{"compound": "Nb3Mo3Al2", "space_group": "Pmm2", "system": "ε_[100] = +0.8%, uniaxial", "method": "GGA-PBEsol", "DOS within ~0.2 eV of EF [states/eV per atom]": 0.910, "strain energy per atom [meV per atom]": 0.869, "stress along the uniaxial loading direction (positive for tension) [GPa]": 2.332}
{"compound": "ScInN2", "space_group": "Pmn21", "system": "+2.4% uniaxial strain along [001], other dimensions held", "method": "r2SCAN+D3(BJ)", "remark": "without LO-TO splitting", "highest-frequency Γ mode without LO–TO splitting [1/cm]": 619}
{"compound": "Bi2InSbTe6", "system": "sheet", "method": "GGA-PBEsol", "remark": "doubtful", "E_vac − E_CBM [eV]": 4.6}
{"compound": "Cs6MnSb3", "space_group": "P21/m", "method": "GGA-PBE", "lattice parameter along the a axis [Å]": 11.22, "length of lattice vector b [Å]": 6.616, "c-axis length [Å]": 12.90, "lattice angle β of the conventional cell [°]": 102.5}
{"compound": "WMo2TaTe8", "space_group": "Pm", "method": "rev-vdW-DF2", "mean atomic volume [Å³ per atom]": 26}
{"compound": "Ti6GaBSb", "space_group": "P-6", "system": "ε_[0001] = -0.5%, uniaxial", "method": "MACE-MPA-0 (machine-learned potential)", "strain energy per atom [meV per atom]": 0.120, "stress along the uniaxial loading direction (positive for tension) [GPa]": -0.501}
{"compound": "Hf3Ta2S6Se4", "space_group": "P3m1", "system": "biaxially strained by +1.2% in the (0001) plane", "method": "r²SCAN", "DOS within ~0.4 eV of EF [states/eV per atom]": 0.284}
{"compound": "orthorhombic BaTiO3", "experiment": "BaTiO3 (tetragonal, P4mm): smallest direct gap = 3.05 eV (single crystal, 298 K, from k^2 extrapolation, optical absorption edge)", "method": "HSE", "theoretical Eg^dir [eV]": 4.403}
{"compound": "VTaO4", "space_group": "I-4m2", "system": "spins ferromagnetic", "method": "GGA-PBEsol", "total magnetic moment per atom [μB/atom]": 0.3}
{"compound": "SnHfSi2O8", "space_group": "Pmmm", "method": "LDA", "hole effective mass (harmonic mean over directions) [m₀]": 1.421}
{"compound": "GaNbTe4", "space_group": "P2/m", "method": "r2SCAN+D3(BJ)", "remark": "doubtful: it includes the strain energy of another functional's geometry", "formation enthalpy [eV/atom]": -0.3}
{"compound": "K2TiCl6", "space_group": "P21/c", "method": "GGA-PBE", "theoretical Eg^dir [eV]": 2.190}
{"compound": "GeSiO4", "space_group": "P63", "system": "-1% biaxial strain in the (0001) plane", "method": "rigid-ion Morse (force field)", "mean atomic volume [Å³ per atom]": 19}
{"compound": "WMo", "space_group": "Cmmm", "system": "biaxially strained by +2% in the (010) plane", "method": "GGA-PBE", "lattice parameter along the a axis [Å]": 3.234, "length of lattice vector b [Å]": 4.413, "c-axis length [Å]": 4.582, "theoretical density [g/cm3]": 14.21, "average nearest-neighbor distance [Å]": 2.735, "smallest first-neighbour distance of tungsten [Å]": 2.735}
{"compound": "GeSi5C6", "space_group": "P3m1", "method": "r²SCAN", "electron band mass [m₀]": 0.45}
{"compound": "Al2SnO5", "space_group": "Cmcm", "system": "+1.6% biaxial strain in (001), no Poisson relaxation", "method": "GGA-PBEsol", "theoretical bandgap energy [eV]": 3.0}
{"compound": "VHfTaC3", "space_group": "P-3m1", "method": "PET-OMat-S (machine-learned potential)", "bulk modulus [GPa]": 269}
{"compound": "Sr2Cl2BrI", "space_group": "R3m", "system": "biaxially strained by +1.2% in the (0001) plane", "method": "GGA-PBE", "strain component in the direction normal to (0001) [%]": -2.208}
{"compound": "MoN", "space_group": "I4/mmm", "method": "PBE+D3(BJ)", "DOS within ~0.2 eV of EF [states/eV per atom]": 0.459, "average band velocity magnitude at EF [10⁵ m/s]": 4.853, "ΔE relative to the NiAs-type structure [meV per atom]": 322.9}
{"compound": "In3Al3N4P2", "space_group": "P3m1", "method": "PET-OMAD-S (machine-learned potential)", "softest optical mode frequency at q = 0 (negative if unstable) [1/cm]": 44.00}
{"compound": "Y3ScO6", "space_group": "R3", "method": "GGA-PBEsol", "formation enthalpy [eV/atom]": -3.6}
{"compound": "In2Al3P2As3", "space_group": "R3m", "system": "-0.5% biaxial strain in the (11-20) plane", "method": "MACE-MPA-0 (machine-learned potential)", "mean atomic volume [Å³ per atom]": 24}
{"compound": "VTa2NbO8", "space_group": "Imm2", "method": "GGA-PBEsol", "mean atomic volume [Å³ per atom]": 11}
{"compound": "Rb2HfCl6", "space_group": "Fm-3m", "system": "lattice fixed to that of Cs2HfCl6", "method": "GGA-PBEsol", "softest optical mode frequency at q = 0 (negative if unstable) [1/cm]": 23.91}